First-principles data

r2SCAN meta-GGA predicts that SrLi2O2 in I4_1/amd has an electron band mass of 0.46 mₑ. DD-r²SCANH predicts that post-perovskite MgSiO3 (+2% strain along the [010] axis, no transverse cell relaxation) has a computed bandgap energy of 8.73 eV. In experiments on unstrained MgSiO3 (enstatite, Pbca), the band gap is 8.8 eV (300 K, normal-incidence specular reflectance). MACE-MPA-0 (machine-learned potential) gives Ca4Zr3O10 in I4/mmm a heat of formation of -3.21 eV atom⁻¹. r²SCAN+rVV10 predicts that WTe2O8 in P-3m1 has a density ρ of 6.791 g/cm³, an a-axis length of 6.098 Å and a mean distance between the tellurium site and the 4 closest atoms of 1.926 Å. GGA-PBEsol predicts that Ca2Cu3Si in R-3m has a heat of formation of -0.24 eV atom⁻¹. TM predicts that AlAs (+0.75% biaxial strain parallel to (110)) has a strain energy per atom of 1.214 meV/atom and an average in-plane stress (σxx + σyy)/2 (tensile > 0) of 1.148 GPa. r2SCAN meta-GGA predicts that SrAgLaIn in P4mm has a heat of formation of -0.42 eV atom⁻¹. GGA-PBEsol gives CsYHgBr6 in P312 (under 1 GPa) (remark: without LO-TO splitting) an ω_max(Γ) of 204 cm⁻¹.